Formula	Symmetry	System	Functional	Result
C10H12F6O6	P21/c	-	r2SCAN+rVV10 shifted to the HSE06 gap	threshold energy for direct absorption of 1 per micrometer 7.26 eV; calculated absorption onset energy minus bandgap 0.04 eV; threshold energy for direct absorption of 10 per micrometer 7.49 eV; α at 589 nm (direct transitions only) 0.00 per μm; photovoltaic efficiency limit of a 0.5 μm film from direct optical transitions 0.0 %
ordered Sr0.875Ca0.125	Fm-3m	-	r2SCAN	site-projected magnetic moment of Ca 0.07 Bohr magnetons
Zn3PdZr12	P4/mmm	-	r2SCAN	mean Bader basin volume V_Bader of Zr 19.4 Å3; mean Bader basin volume V_Bader of Pd 26.9 Å3; mean Bader basin volume V_Bader of Zn 22.7 Å3
ZnPd5As	P4/mmm	-	r2SCAN	shear elastic modulus 57.2 GPa; Young modulus 154 GPa; Poisson ratio (ν) 0.34; D_calc 10.4 g cm⁻³; K 164 GPa; AU 0.36
C9H24Al2N2	P2/c	-	r2SCAN+rVV10	Vzz(N) -7.77 ×10²¹ V/m²; η of the EFG at N 0.10; absolute value of eQV_zz/h at the nitrogen nucleus 3.84 MHz; frequency of the uppermost N NQR line 2.98 MHz; Vzz(Al) 6.25 ×10²¹ V/m²; η of the EFG at Al 0.26
AlMg	P4/mmm	-	r2SCAN	absolute value of eQV_zz/h at the aluminum nucleus 1.57 MHz; frequency of the uppermost Al NQR line 0.470 MHz
Sc3P2Se	P63/mmc	-	r2SCAN	Sc–P nearest-neighbor distance 2.59 Å; Sc–Se nearest-neighbor distance 2.81 Å
InMn5Ti6	Immm	-	r2SCAN	Vzz(In) 0.84 ×10²¹ V/m²; η of the EFG at In 0.30; absolute value of eQV_zz/h at the indium nucleus 15.7 MHz; frequency of the uppermost In NQR line 2.60 MHz
La6Sn2AsTe3	C2/m	119Sn Mössbauer spectrum	r2SCAN+rVV10	isomer shift at Sn nuclei (CaSnO3 or SnO2 standard) 1.99 mm/s; Mössbauer quadrupole splitting of tin -0.13 mm/s; Vzz(Sn) 1.54 ×10²¹ V/m²; η of the EFG at Sn 0.09
NaAg2SbS4	I-42m	-	r2SCAN+rVV10	volume per atom 24.8 Å3/atom
InPd4Y5	P4/mmm	-	r2SCAN	maximum ρλ over the transport axes 19.3 ×10⁻¹⁶ Ω m²
ErLa2Cs3Te6	C2/m	-	r2SCAN+rVV10 shifted to the HSE06 gap	n(0) 2.42; electronic contribution to the dielectric constant 5.88; refractive index at 589 nm 2.70; optical birefringence (λ → ∞) 0.113; birefringence at 589 nm 0.203; threshold energy for direct absorption of 1 per micrometer 2.71 eV